First-principles data

Cu2KS4V in Ama2
functional: DFT-r2SCAN
per-atom electron population of the occupied K(3p) states: 6.0
centroid of the occupied K 3p PDOS (E_VBM = 0): -13.96 eV
per-atom electron population of the occupied Cu(3d) states: 9.6
centroid of the occupied Cu 3d PDOS (E_VBM = 0): -2.46 eV
per-atom electron population of the occupied V(3d) states: 3.9
centroid of the occupied V 3d PDOS (E_VBM = 0): -2.98 eV

CGaMnMo in P-6m2
functional: DFT-r2SCAN
per-atom electron population of the occupied Ga(4p) states: 2.2
centroid of the occupied Ga 4p PDOS (EF = 0): -3.91 eV
per-atom electron population of the occupied C(2p) states: 3.2
centroid of the occupied C 2p PDOS (EF = 0): -5.59 eV